Calculated properties

## ScPdCu$_{3}$Ni (R3m)
PET-OMat-S (machine-learned potential) results
transverse speed of sound in a polycrystal: 2.634 km/s
elastic Debye temperature: 368.7 K